Simulation summary

With r²SCAN, we obtain for NaAlSSe [R3m] an electron effective mass m* of 0.39 m₀.
With rev-vdW-DF2, we obtain for Sn₂HfS₄Se₂ [#164] a theoretical minimum direct energy gap of 1.072 eV.
Calculations on Co₈WTiTa₂ [#115] with PBEsol yield a formation energy per atom of -0.22 eV/atom.
With LDA, we obtain for Al₁₂Cr [#204] a theoretical bandgap energy of 0.00 eV.